Computed values

## reaction Ir(C2H4)2Cp(g) + 5/2 CH3CH2OH(g) → Ir(s) + 5/2 CH3CHO(g) + 9/2 C2H4(g)
r²SCAN+rVV10//rev-vdW-DF2 results
remark: this method missed its lab check, putting depositions too far uphill
reaction energy from total electronic energies: 2.41 eV
Gibbs free energy of reaction at 200 °C and 1 bar partial pressure of each gas: -0.83 eV
Gibbs free energy of reaction at 300 °C and 1 bar partial pressure of each gas: -1.42 eV
Gibbs free energy of reaction at 400 °C and 1 bar partial pressure of each gas: -2.00 eV

## gaseous InCl2(NEt2), name: dichloro(diethylamido)indium
ωB97M-V//ωB97X-D3(BJ) results
In 5s character of the excess-electron orbital in the relaxed anion: 33 %
In 5p character of the excess-electron orbital in the relaxed anion: 24 %
Cl 3p character of the excess-electron orbital in the relaxed anion: 16 %
N 2p character of the excess-electron orbital in the relaxed anion: 15 %
residual weight of the relaxed anion's extra-electron orbital after projecting out the occupied free-atom shells: 7 %
RMS orbital radius of the additional electron in the relaxed negative ion: 2.2 Å